{"compound": "orthorhombic V3GaC", "space_group": "Cmcm, #63", "system": "pressurized to 1.5 GPa", "method": "DFT (PBEsol)", "589 nm reflectivity [%]": 49.21, "optical constant n at 589 nm": 3.302, "k at 589 nm": 2.738, "optical constant n at 193 nm": 1.897, "k at 193 nm": 2.244}
{"compound": "tetragonal Cd2Sn2STe3", "space_group": "P4mm, #99", "method": "DFT-LDA", "589 nm reflectivity [%]": 50.68, "optical constant n at 193 nm": 1.081, "k at 193 nm": 1.793}
{"compound": "monoclinic NbPt2Se6", "space_group": "C2/m, #12", "method": "rev-vdW-DF2", "589 nm reflectivity [%]": 47.23, "optical constant n at 589 nm": 3.771, "k at 589 nm": 2.413, "optical constant n at 193 nm": 1.591, "k at 193 nm": 1.774}
{"compound": "rhombohedral WPb3S4Se4", "space_group": "R3m, #160", "method": "r2SCAN meta-GGA", "589 nm reflectivity [%]": 36.59, "optical constant n at 589 nm": 3.332, "k at 589 nm": 1.501, "optical constant n at 193 nm": 1.474, "k at 193 nm": 1.958, "strong-absorption edge at α = 10 × 10⁴ cm⁻¹ [eV]": 0.833}
{"compound": "orthorhombic TaCu3", "space_group": "Pmmn, #59", "method": "r2SCAN meta-GGA", "589 nm reflectivity [%]": 54.28, "optical constant n at 589 nm": 3.743, "k at 589 nm": 3.201, "optical constant n at 193 nm": 1.328, "k at 193 nm": 2.341}
{"compound": "SrO4", "space_group": "C2/c", "system": "+3.6% shear strain between [100] and [010]", "method": "DFT (PBEsol)", "589 nm reflectivity [%]": 81.83, "optical constant n at 589 nm": 0.059, "k at 589 nm": 0.418, "optical constant n at 193 nm": 1.686, "k at 193 nm": 0.362}
{"compound": "tetragonal PdTa2O6", "space_group": "P4_2/mnm, #136", "method": "r2SCAN meta-GGA", "589 nm reflectivity [%]": 21.97, "optical constant n at 589 nm": 2.506, "k at 589 nm": 0.744, "optical constant n at 193 nm": 1.886, "k at 193 nm": 1.100}
{"compound": "cubic Nb3Ru", "space_group": "Pm-3n, #223", "method": "DFT (PBEsol)", "589 nm reflectivity [%]": 69.19, "k at 589 nm": 5.210, "optical constant n at 193 nm": 1.282, "k at 193 nm": 2.963}
{"compound": "tetragonal CsAgBr2Cl", "space_group": "I4/mmm, #139", "method": "r2SCAN meta-GGA", "remark": "doubtful: two programs disagree under PBEsol", "589 nm reflectivity [%]": 23.72}
{"compound": "tetragonal Mn3AuN", "space_group": "P-4m2, #115", "system": "biaxially strained by +3% in the (110) plane", "method": "DFT (PBEsol)", "589 nm reflectivity [%]": 52.79, "optical constant n at 589 nm": 3.484, "optical constant n at 193 nm": 1.418, "k at 193 nm": 2.227}
{"compound": "trigonal Pd2In3", "space_group": "P-3m1, #164", "system": "biaxially strained by -1.2% in the (0001) plane", "method": "r2SCAN meta-GGA", "589 nm reflectivity [%]": 58.26, "optical constant n at 589 nm": 2.738, "k at 589 nm": 3.502, "optical constant n at 193 nm": 1.189, "k at 193 nm": 1.825}
{"compound": "hexagonal N", "space_group": "P6_3/mmc, #194", "lab value": "N2 (solid): refractive index = 1.22 (4 K)", "method": "r2SCAN+D3(BJ)", "589 nm reflectivity [%]": 2.790, "optical constant n at 589 nm": 1.401, "k at 589 nm": 0.000, "optical constant n at 193 nm": 1.532, "k at 193 nm": 0.000}